{"formula": "SiO2 over Si3N4", "case": "Si dangling bond (backed by three N) with Al in place of the Si (charge -3; spin moment 1 μB; 2.1 Å into the amorphous Si3N4 from the interface; nearest its centre are Al at 0.0 Å, N at 1.8 Å and N at 1.8 Å) in a stack", "xc": "PBEsol on HSE06 geometries", "remark": "atoms' shifts narrowly missed their lab check; one small model of the interface", "defect-induced N 1s core-level binding energy shift (initial-state approximation, single atom at 1.8 Å from the defect centre, lower-valued of 2 groups there) [eV]": -2.42, "initial-state ΔBE(N 1s) due to the defect (single atom, higher ΔBE of 2 site types 1.8 Å from defect center) [eV]": -2.34, "defect-induced N 1s BE shift in the initial-state approximation (one atom, 1.9 Å from the defect center) [eV]": -2.24, "defect-induced Si 2p BE shift in the initial-state approximation (one atom, 2.9 Å from the defect center) [eV]": -1.68, "defect-induced Si 2p BE shift in the initial-state approximation (one atom, 3.0 Å from the defect center) [eV]": -1.66, "defect-induced O 1s BE shift in the initial-state approximation (one atom, 3.1 Å from the defect center) [eV]": -1.26}
{"formula": "GaN capped with Si3N4 on its polar surfaces", "case": "N vacancy (charge -1; 5.1 Å into the amorphous Si3N4 from the interface at the Ga face (0001) of GaN; nearest its centre are Si at 1.7 Å, Si at 2.0 Å and N at 2.7 Å) in a stack", "xc": "PBEsol on HSE06 geometries", "remark": "atoms' shifts narrowly missed their lab check; one small model of the interface; includes a wider rearrangement of the stack; atoms move off their sites; a lower structure may be missing", "defect-induced N 1s core-level binding energy shift (initial-state approximation, single atom at 3.3 Å from the defect centre, lower-valued of 2 groups there) [eV]": -1.33, "initial-state ΔBE(N 1s) due to the defect (single atom, higher ΔBE of 2 site types 3.3 Å from defect center) [eV]": 0.10, "defect-induced Si 2p BE shift in the initial-state approximation (one atom, 3.4 Å from the defect center) [eV]": -0.42}
{"formula": "non-crystalline HfO2 confined between the (001) faces of two TiN electrodes", "case": "interstitial N (2.2 Å into the amorphous HfO2 from the electrode's outer plane; nearest its centre are N at 0.0 Å, Hf at 2.1 Å and Ti at 2.1 Å) in a stack", "xc": "PBEsol on r2SCAN geometries", "remark": "atoms' shifts narrowly missed their lab check; one small model of the interface; the stack has a lower, rebuilt form; includes a wider rearrangement of the stack", "defect-induced N 1s core-level binding energy shift (initial-state approximation, single atom at 2.9 Å from the defect centre, lower-valued of 2 groups there) [eV]": -0.23, "initial-state ΔBE(N 1s) due to the defect (single atom, higher ΔBE of 2 site types 2.9 Å from defect center) [eV]": -0.14, "defect-induced O 1s BE shift in the initial-state approximation (one atom, 3.0 Å from the defect center) [eV]": -0.26, "defect-induced N 1s BE shift in the initial-state approximation (one atom, 3.0 Å from the defect center) [eV]": -0.10, "defect-induced O 1s BE shift in the initial-state approximation (one atom, 3.1 Å from the defect center) [eV]": -1.14, "defect-induced N 1s BE shift in the initial-state approximation (one atom, 3.1 Å from the defect center) [eV]": -0.05}
{"formula": "SiO2 on the polar faces of GaN", "case": "N dangling bond (backed by three Ga) (charge 0; spin moment 1 μB; 1.1 Å into the GaN from the interface at the N face (000-1) of GaN; nearest its centre are N at 0.0 Å, Ga at 1.9 Å and Ga at 1.9 Å) in a stack", "xc": "PBEsol on HSE06 geometries", "remark": "atoms' shifts narrowly missed their lab check; one small model of the interface", "defect-induced N 1s BE shift in the initial-state approximation (one atom, 0.0 Å from the defect center) [eV]": 0.47, "initial-state ΔBE(Ga 2p) due to the defect (avg. of 2 atoms, lower ΔBE of 2 site types 1.9 Å from defect center) [eV]": -0.06, "initial-state ΔBE(Ga 2p) due to the defect (single atom, higher ΔBE of 2 site types 1.9 Å from defect center) [eV]": -0.02, "defect-induced Ga 2p BE shift in the initial-state approximation (one atom, 2.9 Å from the defect center) [eV]": -0.01, "defect-induced N 1s XPS binding energy shift in the initial-state approximation, averaged over 2 atoms located 2.9 Å from the center of the defect [eV]": 0.03, "defect-induced N 1s BE shift in the initial-state approximation (one atom, 3.0 Å from the defect center) [eV]": 0.02}